Computed values

## gaseous PtH(CH3)2Cl(CO)2
ωB97X-D3(BJ) results
molecular dipole moment: 4.47 D

## pair of neutral B and As atoms in vacuum, lowest-energy state found, μ > 0 for As(δ+) polarity
scalar-relativistic r2SCAN results
dipole at 0.8 Å internuclear separation: 1.00 D
dipole at 0.9 Å internuclear separation: 0.84 D
dipole at 1 Å internuclear separation: 0.47 D
dipole at 1.1 Å internuclear separation: 0.03 D
dipole at 1.2 Å internuclear separation: -0.33 D
dipole at 1.3 Å internuclear separation: -0.55 D

## gaseous AlMe2(vinyl)
PBE0-D3(BJ) results
dipole moment μ: 0.04 D
HOMO level: -7.61 eV
calculated E_LUMO − E_HOMO: 6.54 eV
ZPVE: 295.3 kJ mol⁻¹
standard absolute molar entropy, 298 K: 382 J/(mol K)
harmonic ν̃ of the most intense IR band: 751 1/cm

## gaseous Ca(OH), name: hydroxocalcium
ωB97M-V without VV10//ωB97X-D3(BJ) results
molecular dipole moment: 1.12 D

## gaseous SnCl2(NMe2)2, name: dichlorobis(dimethylamido)tin
ωB97M-V without VV10//ωB97X-D3(BJ) results
molecular dipole moment: 2.55 D

## gaseous Rh(C5H4NO2)(CO)2 (C5H4NO2 has SMILES O=c1ccccn1[O-]), from the crystal with space group P21/c, 4 formula units per primitive cell
rev-vdW-DF2 results
molecular dipole moment: 5.55 D
average Rh-C bond distance: 1.835 Å
average Rh-O bond distance: 2.036 Å

## gaseous Nb(NtBu)F, name: (tert-butylimido)fluoroniobium
ωB97M-V without VV10//ωB97X-D3(BJ) results
molecular dipole moment: 2.29 D

## gaseous GeCl3I, name: trichloroiodogermane
ωB97M-V without VV10//ωB97X-D3(BJ) results
molecular dipole moment: 1.03 D

## gaseous Ir(acac)(CO)2, name: (acetylacetonato)dicarbonyliridium
ωB97M-V without VV10//ωB97X-D3(BJ) results
molecular dipole moment: 4.28 D

## gaseous AlMe(OH2), name: aqua(methyl)aluminium
ωB97M-V without VV10//ωB97X-D3(BJ) results
molecular dipole moment: 4.05 D

## gaseous WOCl4(NH2Me)
PBE0-D3(BJ) results
dipole moment μ: 4.72 D
HOMO level: -8.59 eV
calculated E_LUMO − E_HOMO: 4.16 eV
ZPVE: 201.9 kJ mol⁻¹
standard absolute molar entropy, 298 K: 467 J/(mol K)
harmonic ν̃ of the most intense IR band: 364 1/cm

## gaseous V(SiMe3)Cl3
PBE0-D3(BJ) results
dipole moment μ: 2.33 D
HOMO level: -7.14 eV
calculated E_LUMO − E_HOMO: 3.70 eV
ZPVE: 302.9 kJ mol⁻¹
standard absolute molar entropy, 298 K: 508 J/(mol K)
harmonic ν̃ of the most intense IR band: 851 1/cm

## gaseous MoO2(SiHCl2)Cl
ωB97X-D3(BJ) results
remark: a species has a lower, rearranged form
molecular dipole moment: 0.71 D

## pair of neutral Sb and W atoms in vacuum, lowest-energy state found, μ > 0 for W(δ+) polarity
scalar-relativistic r2SCAN results
dipole at 0.4 Å internuclear separation: 1.40 D
dipole at 0.45 Å internuclear separation: 3.28 D
dipole at 0.5 Å internuclear separation: 0.91 D
dipole at 0.6 Å internuclear separation: 2.58 D
dipole at 0.7 Å internuclear separation: 1.51 D
dipole at 0.8 Å internuclear separation: 1.10 D

## gaseous WHBr5
PBE0-D3(BJ) results
dipole moment μ: 1.17 D
HOMO level: -7.60 eV
calculated E_LUMO − E_HOMO: 3.00 eV
ZPVE: 33.8 kJ mol⁻¹
standard absolute molar entropy, 298 K: 473 J/(mol K)
harmonic ν̃ of the most intense IR band: 265 1/cm

## pair of neutral Zn and Hf atoms in vacuum, lowest-energy state found, μ > 0 for Hf(δ+) polarity
scalar-relativistic r2SCAN results
dipole at 2.4 Å internuclear separation: 0.37 D
dipole at 2.6 Å internuclear separation: 0.32 D

## gaseous Ir(PF3)4, name: tetrakis(trifluorophosphine)iridium
ωB97M-V without VV10//ωB97X-D3(BJ) results
molecular dipole moment: 0.02 D

## gaseous MoO(OB(OSiH3)2)Cl3
ωB97X-D3(BJ) results
molecular dipole moment: 3.47 D

## pair of neutral F and Cl atoms in vacuum, lowest-energy state found, μ > 0 for Cl(δ+) polarity
scalar-relativistic r2SCAN results
dipole at 1.4 Å internuclear separation: -0.14 D
dipole at 1.5 Å internuclear separation: 0.30 D

## an isolated pair of neutral Cu and Ag atoms, lowest electronic state found, positive if the Ag end is positive
scalar-relativistic r2SCAN results
dipole at 0.3 Å internuclear separation: 0.32 D
dipole at 0.35 Å internuclear separation: 0.15 D
dipole at 0.4 Å internuclear separation: 1.12 D
dipole at 0.45 Å internuclear separation: 2.07 D
dipole at 0.5 Å internuclear separation: -0.36 D
dipole at 0.6 Å internuclear separation: 0.51 D

## gaseous Si(NMe2)3(NC4H8), NC4H8: pyrrolidino
PBE0-D3(BJ) results
dipole moment μ: 0.27 D
HOMO level: -5.81 eV
calculated E_LUMO − E_HOMO: 5.55 eV
ZPVE: 969.6 kJ mol⁻¹
standard absolute molar entropy, 298 K: 597 J/(mol K)
harmonic ν̃ of the most intense IR band: 2974 1/cm

## gaseous Hf(NMe2)3(hmds), hmds: bis(trimethylsilyl)amido
PBE0-D3(BJ) results
dipole moment μ: 1.16 D
HOMO level: -5.82 eV
calculated E_LUMO − E_HOMO: 5.49 eV
ZPVE: 1241.5 kJ mol⁻¹
standard absolute molar entropy, 298 K: 833 J/(mol K)
harmonic ν̃ of the most intense IR band: 884 1/cm

## gaseous Mg(OAc), name: (acetato)magnesium
ωB97M-V without VV10//ωB97X-D3(BJ) results
molecular dipole moment: 0.48 D

## gaseous BiMe2(iBu)
PBE0-D3(BJ) results
dipole moment μ: 0.39 D
HOMO level: -6.38 eV
calculated E_LUMO − E_HOMO: 6.18 eV
ZPVE: 506.6 kJ mol⁻¹
standard absolute molar entropy, 298 K: 458 J/(mol K)
harmonic ν̃ of the most intense IR band: 3103 1/cm